Computed values

r²SCAN predicts that a neutral interstitial H atom in Hf5ZrC6 in P-3m1 (periodic cell with 36 atoms) has a D(E) averaged from about 0.4 eV below to about 0.4 eV above EF of 0.122 states/eV per atom. r²SCAN predicts that Mg3Se2S in Pm (remark: doubtful) has a directionally averaged hole effective mass (harmonic mean) of 0.693 m_0. r2SCAN+rVV10 predicts that In3GaTeSe3 in Pm has an electron effective mass of 0.12 m_0. r2SCAN+rVV10 predicts that a two-dimensional crystal of ordered W0.5Mo0.5O3 in Pm (layer count 2) has a calculated smallest direct gap of 2.081 eV. LDA gives the (100) SrScIn surface in P4/nmm (9.8 Å thick) an ionization potential (IP) of 2.64 eV. LDA predicts that Al-site Zn (site 2 of 2) in D022 vanadium trialuminide (1 in every 27 substituted) (remark: doubtful: it includes the strain energy of another functional's geometry) has an energy of substitution of 0.31 eV. GGA-PBEsol gives ZrRhAs in Pnma a volume per atom of 16.1 Å³/atom. r²SCAN predicts that Al-site Fe in MoSi2-type Au2Al (1 in every 9 substituted) has an energy of substitution of 0.99 eV. GGA-PBEsol predicts that DyNbO4 in C2/c has a volume per atom of 12.1 Å³/atom. SCAN predicts that Ce substituting for Ti in rock-salt TiC in Fm-3m (1 in 16) has a D(E) averaged from about 0.4 eV below to about 0.4 eV above EF of 0.169 states/eV per atom. GGA-PBEsol gives a neutral vacant Ti site (site 5 of 5) in Ti5NbC2N4 in P3m1 (periodic cell with 48 atoms) a D(E) averaged from about 0.4 eV below to about 0.4 eV above EF of 0.326 states/eV per atom. GGA-PBEsol predicts that Ag substituting for Au (5-fold site) in Ba2Au3Zn4Ge in P-4m2 (6.67% Ag) has a D(E) averaged from about 0.4 eV below to about 0.4 eV above EF of 0.490 states/eV per atom.